Relaxed structures from a DFT study of interstitial Ti at the perfect screw dislocation in Ge (Fd-3m)

They can include metastable forms and reference structures, such as a clean host or a free molecule. Learned potentials proposed many of the starting structures, and made any amorphous part.

The defect in the dipole's cell (Ge576Ti, net moment 0.1 μB), relaxed in r2SCAN:
577
Lattice="21.2816 -19.7002 2.0054 20.7081 19.7002 -2.014 0 0 16.0607" pbc="T T T"
Ge 30.173 10.264 -0.985
Ge 13.866 9.375 -0.782
Ge 27.837 9.492 -0.759
Ge 13.865 6.911 -0.694
Ge 16.186 10.209 -0.622
Ge 23.179 10.283 -0.572
Ge 16.18 12.674 -0.605
Ge 25.489 13.59 -0.61
Ge 18.561 6.127 -0.506
Ge 25.525 6.197 -0.549
Ge 20.874 6.976 -0.485
Ge 20.862 9.437 -0.538
Ge 23.17 12.746 -0.524
Ge 18.498 13.507 -0.5
Ge 18.473 15.968 -0.365
Ge 18.595 3.67 -0.349
Ge 20.779 16.821 -0.327
Ge 20.708 19.276 -0.051
Ge 14.195 -0.474 0.047
Ge 33.914 0.331 0.008
Ge 16.457 0.373 -0.035
Ge 23.269 0.433 -0.043
Ge 40.813 0.408 -0.002
Ge 27.862 -0.39 0.054
Ge 5.828 0.47 0.084
Ge 25.757 -3.666 0.401
Ge 14.121 -2.938 0.375
Ge 5.709 2.918 0.373
Ge 36.074 3.636 0.431
Ge 28.074 -2.826 0.542
Ge 30.055 0.555 0.477
Ge 33.758 2.781 0.589
Ge 8.043 3.666 0.624
Ge 11.839 -3.871 0.671
Ge 8.044 6.144 0.723
Ge 30.471 -6.979 0.841
Ge 11.829 -6.29 0.755
Ge 31.341 7.019 0.934
Ge 10.361 9.408 0.985
Ge 31.353 9.469 0.986
Ge 9.473 -6.977 1.093
Ge 10.359 6.943 1.075
Ge 32.809 -6.227 1.17
Ge 32.817 -3.773 1.217
Ge 28.998 6.28 1.233
Ge 12.706 10.159 1.202
Ge 29.004 3.853 1.296
Ge 26.676 10.3 1.295
Ge 7.063 -2.775 1.439
Ge 12.752 2.797 1.394
Ge 15.052 6.101 1.366
Ge 17.366 9.388 1.4
Ge 24.351 9.473 1.423
Ge 26.674 12.766 1.351
Ge 15.021 13.457 1.406
Ge 35.124 -2.946 1.536
Ge 15.073 3.639 1.533
Ge 22.045 6.166 1.536
Ge 17.374 6.93 1.468
Ge 24.36 7.012 1.467
Ge 19.681 10.237 1.464
Ge 19.67 12.698 1.503
Ge 21.983 13.542 1.505
Ge 4.749 -3.641 1.558
Ge 26.722 2.919 1.609
Ge 10.754 -0.565 1.676
Ge 19.767 2.854 1.7
Ge 22.074 3.705 1.685
Ge 21.95 16.001 1.651
Ge 35.094 -0.498 1.945
Ge 17.546 -0.453 2.041
Ge 24.383 -0.398 2.016
Ge 2.282 0.436 1.991
Ge 12.973 0.37 1.962
Ge 19.847 0.4 1.996
Ge 37.373 0.373 2.014
Ge 26.64 0.454 1.962
Ge 6.964 -0.342 2.116
Ge 20.044 -16.836 2.286
Ge 22.347 -15.984 2.303
Ge 22.248 -3.699 2.301
Ge 17.606 -2.91 2.279
Ge 24.553 -2.847 2.345
Ge 22.325 -13.525 2.439
Ge 19.964 -6.998 2.44
Ge 22.278 -6.157 2.446
Ge 15.296 -3.75 2.385
Ge 37.268 2.824 2.378
Ge 4.539 3.737 2.389
Ge 17.662 -12.759 2.492
Ge 24.638 -12.686 2.509
Ge 17.655 -10.297 2.539
Ge 24.639 -10.225 2.54
Ge 19.973 -9.459 2.488
Ge 15.308 -6.206 2.53
Ge 15.342 -13.595 2.596
Ge 26.963 -6.926 2.604
Ge 10.627 -2.889 2.618
Ge 26.955 -9.384 2.673
Ge 29.315 -3.656 2.654
Ge 32.552 3.66 2.712
Ge 12.988 -9.482 2.756
Ge 12.992 -7.034 2.753
Ge 29.299 -6.13 2.783
Ge 9.195 3.002 2.759
Ge 32.546 6.128 2.84
Ge 9.096 0.594 3.047
Ge 30.064 0.641 3.007
Ge 30.173 10.286 3.045
Ge 33.997 -7.098 3.18
Ge 8.3 -6.123 3.172
Ge 31.655 -2.933 3.196
Ge 11.547 6.104 3.154
Ge 8.314 -3.65 3.287
Ge 30.199 3.045 3.252
Ge 11.549 3.635 3.306
Ge 13.878 6.903 3.34
Ge 27.848 7.027 3.302
Ge 13.876 9.359 3.258
Ge 27.844 9.487 3.28
Ge 16.2 10.177 3.395
Ge 23.172 10.276 3.444
Ge 16.201 12.627 3.411
Ge 25.482 13.579 3.397
Ge 36.296 -3.783 3.533
Ge 18.547 6.128 3.51
Ge 25.529 6.2 3.472
Ge 20.864 6.972 3.529
Ge 20.854 9.433 3.476
Ge 23.163 12.737 3.49
Ge 18.502 13.5 3.522
Ge 3.544 -2.839 3.626
Ge 16.264 2.819 3.609
Ge 25.555 3.74 3.611
Ge 38.596 -2.924 3.674
Ge 23.249 2.891 3.715
Ge 18.579 3.666 3.665
Ge 18.481 15.963 3.662
Ge 20.78 16.819 3.697
Ge 27.964 -0.33 3.931
Ge 38.556 -0.468 3.971
Ge 3.366 -0.396 3.992
Ge 21.025 -0.42 4.033
Ge 16.312 0.371 3.991
Ge 23.312 0.437 4.02
Ge 33.996 0.373 4.007
Ge 40.845 0.396 4.012
Ge 20.681 19.27 4.014
Ge 31.798 -0.629 4.11
Ge 13.992 -0.487 4.1
Ge 5.626 0.456 4.07
Ge 23.517 -16.81 4.284
Ge 18.868 -16.026 4.332
Ge 18.776 -3.729 4.304
Ge 21.083 -2.877 4.28
Ge 18.799 -6.188 4.443
Ge 25.764 -3.64 4.409
Ge 14.118 -2.935 4.391
Ge 5.705 2.918 4.393
Ge 36.073 3.641 4.449
Ge 18.84 -13.564 4.476
Ge 25.806 -13.506 4.52
Ge 21.154 -12.72 4.458
Ge 21.148 -10.258 4.498
Ge 23.466 -9.417 4.533
Ge 16.484 -7.025 4.525
Ge 23.463 -6.953 4.477
Ge 28.083 -2.782 4.522
Ge 16.486 -9.485 4.563
Ge 25.782 -6.11 4.567
Ge 11.782 -3.681 4.649
Ge 33.759 2.797 4.612
Ge 14.169 -12.778 4.651
Ge 28.127 -12.693 4.687
Ge 14.169 -10.323 4.71
Ge 28.129 -10.237 4.696
Ge 7.986 3.854 4.681
Ge 11.783 -6.158 4.76
Ge 7.997 6.272 4.755
Ge 30.458 -9.457 4.94
Ge 30.466 -6.997 4.856
Ge 31.363 6.955 4.921
Ge 10.361 9.417 5.001
Ge 31.36 9.423 4.982
Ge 9.465 -6.952 5.126
Ge 10.352 6.958 5.083
Ge 32.827 -6.325 5.152
Ge 32.828 -3.907 5.174
Ge 12.7 10.172 5.229
Ge 29.041 6.172 5.266
Ge 26.661 10.312 5.308
Ge 7.072 -2.813 5.422
Ge 12.763 2.757 5.445
Ge 29.057 3.704 5.368
Ge 15.051 6.083 5.397
Ge 17.365 9.388 5.434
Ge 24.345 9.47 5.439
Ge 26.657 12.771 5.37
Ge 15.032 13.414 5.402
Ge 35.108 -2.99 5.535
Ge 22.038 6.168 5.549
Ge 17.372 6.926 5.497
Ge 24.353 7.008 5.482
Ge 19.683 10.233 5.485
Ge 19.676 12.695 5.524
Ge 21.99 13.545 5.523
Ge 4.753 -3.66 5.564
Ge 26.733 2.92 5.623
Ge 15.081 3.617 5.565
Ge 9.066 0.549 5.691
Ge 19.761 2.856 5.71
Ge 22.068 3.708 5.694
Ge 21.96 16.007 5.669
Ge 35.172 -0.531 5.922
Ge 17.546 -0.457 6.003
Ge 6.849 -0.387 5.983
Ge 24.555 -0.38 6.035
Ge 19.832 0.4 5.979
Ge 37.42 0.358 6.031
Ge 26.885 0.478 5.984
Ge 12.852 0.325 6.129
Ge 2.273 0.43 6.07
Ge 20.041 -16.848 6.304
Ge 22.346 -15.998 6.317
Ge 22.269 -3.684 6.318
Ge 17.596 -2.912 6.285
Ge 15.289 -3.758 6.404
Ge 24.583 -2.832 6.367
Ge 37.259 2.805 6.392
Ge 4.532 3.734 6.403
Ge 22.326 -13.537 6.455
Ge 17.661 -12.756 6.509
Ge 24.64 -12.696 6.525
Ge 19.976 -9.453 6.507
Ge 19.972 -6.992 6.46
Ge 15.306 -6.216 6.536
Ge 22.289 -6.146 6.464
Ge 15.343 -13.595 6.619
Ge 17.657 -10.294 6.556
Ge 24.635 -10.237 6.555
Ge 26.954 -6.959 6.61
Ge 29.278 -3.672 6.639
Ge 31.642 -0.652 6.649
Ge 9.198 2.874 6.627
Ge 12.982 -9.491 6.736
Ge 26.959 -9.424 6.681
Ge 12.982 -7.031 6.715
Ge 29.274 -6.143 6.789
Ge 10.627 -3.017 6.782
Ge 32.527 3.629 6.754
Ge 32.537 6.108 6.864
Ge 30.172 10.261 7.041
Ge 31.644 -3.054 7.09
Ge 10.723 -0.608 7.065
Ge 33.988 -7.084 7.213
Ge 8.275 -6.116 7.198
Ge 11.527 6.107 7.163
Ge 8.274 -3.649 7.336
Ge 30.232 2.827 7.343
Ge 11.511 3.634 7.291
Ge 27.842 7.028 7.278
Ge 13.868 9.364 7.278
Ge 27.84 9.481 7.271
Ge 13.866 6.903 7.355
Ge 16.189 10.196 7.425
Ge 16.186 12.656 7.448
Ge 25.488 13.59 7.424
Ge 36.315 -3.849 7.498
Ge 18.559 6.132 7.532
Ge 25.528 6.191 7.479
Ge 20.873 6.976 7.549
Ge 20.861 9.437 7.497
Ge 23.178 10.281 7.462
Ge 23.169 12.744 7.51
Ge 18.5 13.499 7.538
Ge 3.564 -2.841 7.636
Ge 16.287 2.82 7.637
Ge 25.55 3.731 7.625
Ge 38.582 -2.931 7.69
Ge 23.242 2.889 7.72
Ge 18.594 3.674 7.686
Ge 18.473 15.959 7.675
Ge 20.776 16.818 7.709
Ge 33.718 0.226 7.81
Ge 38.467 -0.48 8.046
Ge 3.513 -0.394 8.016
Ge 21.002 -0.422 8.019
Ge 16.453 0.375 7.998
Ge 23.308 0.43 7.98
Ge 20.696 19.274 7.986
Ge 14.193 -0.474 8.079
Ge 28.025 -0.34 8.096
Ge 40.763 0.388 8.056
Ge 5.831 0.471 8.119
Ge 23.505 -16.812 8.313
Ge 18.857 -16.032 8.348
Ge 18.771 -3.725 8.314
Ge 21.08 -2.878 8.289
Ge 30.322 0.518 8.303
Ge 25.786 -3.648 8.422
Ge 14.119 -2.937 8.406
Ge 5.71 2.92 8.406
Ge 18.835 -13.571 8.49
Ge 25.804 -13.509 8.545
Ge 21.15 -12.725 8.47
Ge 21.149 -10.263 8.512
Ge 23.467 -9.418 8.547
Ge 16.474 -7.028 8.54
Ge 23.468 -6.956 8.493
Ge 18.79 -6.187 8.456
Ge 36.034 3.591 8.462
Ge 16.478 -9.489 8.579
Ge 25.789 -6.114 8.578
Ge 28.106 -2.793 8.561
Ge 33.719 2.688 8.624
Ge 14.153 -12.772 8.667
Ge 14.151 -10.303 8.721
Ge 28.121 -10.226 8.741
Ge 11.838 -3.872 8.702
Ge 8.044 3.67 8.657
Ge 28.117 -12.676 8.755
Ge 11.827 -6.291 8.785
Ge 8.045 6.149 8.755
Ge 30.449 -6.995 8.865
Ge 31.349 6.979 8.929
Ge 30.453 -9.455 8.957
Ge 10.358 9.42 9.016
Ge 31.356 9.438 8.994
Ge 9.472 -6.979 9.121
Ge 10.36 6.953 9.107
Ge 32.782 -6.258 9.156
Ge 32.767 -3.819 9.202
Ge 12.692 10.203 9.239
Ge 29.018 3.8 9.305
Ge 29.01 6.236 9.258
Ge 26.679 10.294 9.323
Ge 12.754 2.798 9.428
Ge 15.053 6.101 9.409
Ge 17.365 9.395 9.45
Ge 26.676 12.762 9.38
Ge 15.005 13.484 9.438
Ge 35.11 -3.084 9.463
Ge 7.064 -2.772 9.471
Ge 17.374 6.935 9.51
Ge 24.365 7.007 9.496
Ge 24.354 9.469 9.453
Ge 19.682 10.237 9.501
Ge 19.67 12.697 9.541
Ge 21.983 13.542 9.539
Ge 4.75 -3.641 9.592
Ge 26.727 2.913 9.636
Ge 15.074 3.64 9.571
Ge 22.049 6.164 9.566
Ge 10.755 -0.565 9.708
Ge 19.772 2.853 9.73
Ge 22.079 3.702 9.712
Ge 21.95 16.001 9.684
Ge 34.847 -0.698 9.897
Ge 24.437 -0.397 10.037
Ge 2.274 0.437 10.023
Ge 12.973 0.371 9.994
Ge 19.853 0.398 10.017
Ge 26.713 0.449 9.979
Ge 17.55 -0.456 10.066
Ge 6.972 -0.339 10.147
Ge 37.156 0.317 10.055
Ti 32.244 -0.156 10.245
Ge 20.02 -16.852 10.327
Ge 22.33 -15.993 10.337
Ge 22.26 -3.699 10.329
Ge 17.605 -2.913 10.308
Ge 15.294 -3.754 10.414
Ge 24.571 -2.85 10.369
Ge 37.201 2.791 10.426
Ge 4.539 3.742 10.418
Ge 22.317 -13.53 10.471
Ge 17.642 -12.78 10.522
Ge 24.634 -12.685 10.54
Ge 19.966 -9.467 10.518
Ge 19.964 -7.004 10.47
Ge 22.28 -6.159 10.475
Ge 15.317 -13.628 10.625
Ge 17.646 -10.313 10.569
Ge 24.643 -10.221 10.571
Ge 26.979 -6.905 10.629
Ge 15.305 -6.211 10.558
Ge 29.389 -3.594 10.637
Ge 10.627 -2.889 10.648
Ge 26.961 -9.369 10.701
Ge 12.985 -9.493 10.778
Ge 12.99 -7.043 10.779
Ge 29.313 -6.079 10.805
Ge 9.2 3.007 10.789
Ge 32.507 3.651 10.76
Ge 32.522 6.124 10.866
Ge 31.686 -2.619 11.041
Ge 9.101 0.598 11.078
Ge 30.178 10.269 11.062
Ge 33.968 -7.039 11.213
Ge 8.3 -6.126 11.2
Ge 11.549 6.113 11.184
Ge 8.315 -3.651 11.316
Ge 30.158 2.951 11.277
Ge 11.552 3.643 11.337
Ge 27.859 7.009 11.324
Ge 13.867 9.391 11.288
Ge 27.85 9.473 11.304
Ge 13.875 6.927 11.372
Ge 16.19 10.211 11.435
Ge 25.484 13.579 11.425
Ge 30.068 0.506 11.481
Ge 18.552 6.124 11.542
Ge 25.535 6.195 11.501
Ge 20.858 9.431 11.508
Ge 23.175 10.274 11.473
Ge 16.179 12.673 11.456
Ge 23.166 12.736 11.52
Ge 36.263 -3.752 11.551
Ge 16.269 2.814 11.639
Ge 25.56 3.736 11.64
Ge 20.868 6.97 11.559
Ge 18.495 13.51 11.552
Ge 38.574 -2.922 11.7
Ge 3.544 -2.838 11.657
Ge 23.254 2.888 11.743
Ge 18.582 3.664 11.695
Ge 18.468 15.972 11.688
Ge 20.773 16.823 11.724
Ge 38.479 -0.464 11.98
Ge 3.375 -0.393 12.015
Ge 21.029 -0.424 12.05
Ge 27.882 -0.391 12.032
Ge 16.316 0.367 12.017
Ge 23.317 0.432 12.027
Ge 40.793 0.396 12.024
Ge 20.682 19.278 12.012
Ge 13.994 -0.489 12.128
Ge 5.633 0.461 12.095
Ge 33.775 0.632 12.25
Ge 23.515 -16.809 12.314
Ge 18.778 -3.732 12.331
Ge 21.087 -2.88 12.305
Ge 18.821 -16.058 12.367
Ge 25.773 -3.661 12.437
Ge 14.118 -2.938 12.419
Ge 5.71 2.924 12.42
Ge 18.817 -13.585 12.507
Ge 25.81 -13.499 12.549
Ge 21.137 -12.735 12.488
Ge 21.14 -10.269 12.527
Ge 23.459 -6.963 12.507
Ge 18.798 -6.19 12.47
Ge 28.105 -2.831 12.537
Ge 36.083 3.724 12.497
Ge 16.48 -9.488 12.591
Ge 23.46 -9.427 12.563
Ge 16.481 -7.028 12.552
Ge 25.78 -6.124 12.597
Ge 14.153 -12.787 12.681
Ge 28.132 -12.677 12.716
Ge 14.162 -10.33 12.735
Ge 28.139 -10.216 12.724
Ge 11.783 -3.685 12.678
Ge 33.744 3.019 12.732
Ge 7.99 3.863 12.709
Ge 11.784 -6.164 12.786
Ge 8.003 6.284 12.782
Ge 30.476 -6.95 12.872
Ge 30.467 -9.42 12.966
Ge 31.354 6.963 12.96
Ge 10.366 9.441 13.024
Ge 31.356 9.427 13.012
Ge 9.468 -6.964 13.148
Ge 32.776 -3.667 13.113
Ge 10.358 6.978 13.11
Ge 32.799 -6.143 13.152
Ge 12.69 10.245 13.244
Ge 31.602 0.587 13.342
Ge 29.033 6.167 13.306
Ge 26.665 10.311 13.332
Ge 29.051 3.696 13.404
Ge 15.053 6.084 13.418
Ge 26.66 12.769 13.395
Ge 15.005 13.513 13.441
Ge 35.079 -2.863 13.544
Ge 7.073 -2.813 13.451
Ge 12.765 2.758 13.473
Ge 17.373 6.929 13.523
Ge 24.356 7.008 13.509
Ge 17.364 9.394 13.457
Ge 24.349 9.469 13.467
Ge 19.683 10.237 13.512
Ge 19.674 12.699 13.549
Ge 21.99 13.547 13.55
Ge 4.755 -3.66 13.592
Ge 15.083 3.617 13.59
Ge 22.042 6.166 13.577
Ge 9.068 0.552 13.719
Ge 19.764 2.852 13.738
Ge 26.726 2.922 13.666
Ge 22.07 3.706 13.722
Ge 21.959 16.009 13.693
Ge 17.548 -0.459 14.028
Ge 6.852 -0.386 14.01
Ge 35.112 -0.403 13.987
Ge 19.834 0.396 13.999
Ge 26.79 0.472 14.021
Ge 24.492 -0.389 14.073
Ge 2.276 0.434 14.082
Ge 37.396 0.396 14.054
Ge 12.855 0.325 14.157
Ge 20.031 -16.849 14.329
Ge 22.34 -16 14.342
Ge 22.269 -3.687 14.345
Ge 17.598 -2.914 14.312
Ge 15.29 -3.758 14.432
Ge 24.584 -2.841 14.391
Ge 37.275 2.844 14.416
Ge 4.536 3.738 14.429
Ge 22.323 -13.538 14.482
Ge 17.674 -12.725 14.54
Ge 19.982 -9.442 14.536
Ge 19.973 -6.985 14.489
Ge 22.289 -6.147 14.492
Ge 24.639 -12.695 14.553
Ge 17.666 -10.271 14.585
Ge 24.636 -10.236 14.585
Ge 26.957 -6.956 14.646
Ge 15.306 -6.216 14.565
Ge 15.359 -13.532 14.658
Ge 26.962 -9.421 14.712
Ge 12.982 -7.031 14.743
Ge 29.267 -3.673 14.688
Ge 9.199 2.877 14.655
Ge 12.98 -9.49 14.764
Ge 29.283 -6.141 14.824
Ge 10.629 -3.018 14.811
Ge 32.516 3.741 14.833
Ge 32.523 6.191 14.941
Ge 10.724 -0.609 15.093
Ge 33.963 -6.984 15.217
Ge 8.28 -6.122 15.224
Ge 31.633 -3.07 15.181
Ge 11.528 6.111 15.187
Ge 11.511 3.637 15.317
Ge 27.833 7.044 15.306
Ge 8.276 -3.653 15.363
Ge 31.774 -0.68 15.417
Ge 30.228 2.843 15.406
Ge 36.266 -3.72 15.55
Ge 38.579 -2.901 15.715
Ge 3.563 -2.841 15.663
Ge 16.288 2.818 15.663
Ge 25.542 3.737 15.661
Ge 23.235 2.891 15.754
Ge 3.508 -0.393 16.037
Ge 38.534 -0.448 16.026
Ge 20.977 -0.423 16.053
Ge 23.51 -16.808 16.335
Ge 18.77 -3.723 16.343
Ge 21.079 -2.878 16.317
Ge 18.872 -16.014 16.376
Ge 18.844 -13.555 16.517
Ge 21.158 -12.718 16.499
Ge 21.15 -10.259 16.541
Ge 23.46 -6.961 16.524
Ge 18.792 -6.182 16.486
Ge 25.809 -13.504 16.573
Ge 16.483 -9.475 16.611
Ge 23.467 -9.421 16.577
Ge 16.476 -7.018 16.571
Ge 25.779 -6.128 16.611
Ge 14.157 -12.739 16.71
Ge 28.123 -12.669 16.784
Ge 14.154 -10.279 16.756
Ge 28.129 -10.217 16.772
Ge 30.466 -9.444 16.989
